First-principles data

Compound, System, Method, min. Al-H bond distance [Å], max. Al-H bond distance [Å], Bond distance R(Al–N) [Å], Shortest adsorbate–surface Al–Ru distance [Å], Longest adsorbate–surface Al–Ru bond [Å], Height above the topmost non-hydrogen atom of the adsorbate-free surface [Å]
(0001) surface of ruthenium with every fcc hollow occupied by one hydrogen atom, "Al atom (bonded to 3 H and N, and to 3 Ru of the surface) of intact adsorbed AlH3(NMe3), surface concentration Γ = 0.99 nm⁻²", r2SCAN+rVV10, 1.59, 1.79, 2.12, 2.59, 2.71, 2.3